Simulation summary

[AM05] AgInSn2 in P4/mmm, #123, shear strain of +2.25% between the [100] and [001] directions (remark: without LO-TO splitting): highest zone-center phonon frequency = 120 cm⁻¹
[r²SCAN] LiNbO3-type magnesium titanate in R3c, #161, +2% uniaxial deformation along [11-20], cell otherwise fixed: lowest optical phonon at the zone centre (negative if imaginary) = 241.5 cm⁻¹, mean electronic relative permittivity = 4.676, long-wavelength refractive index (mean over directions) = 2.163 [experiment: unstrained MgTiO3 (geikielite (hexagonal), R-3): refractive index 2.19 (mean index)]